DFT results

| Formula | System | Theory | Average Born effective charge of Zr [e] | Average Born effective charge of O [e] |
|---|---|---|---|---|
| ZrO2 with the tetragonal P42/nmc structure | epitaxially strained to the (001) plane of the polar phase at -1% biaxial strain, in its own lowest-energy orientation | r²SCAN+rVV10 | 5.45 | -2.73 |